formula & case & method & remark & energy of segregation from the most favourable site in bulk NiSi (negative if exothermic) [eV] \\
\hline
O interstitial at the (2 -3 5)/(-1 0 -1) asymmetric GB (104°) of NiSi (MnP structure) & rank 19 among 156 sites, lowest MLIP energy first, solute density 0.79 nm⁻² & RPBE & not checked against measurements; may depend on the cell's size & -1.06 \\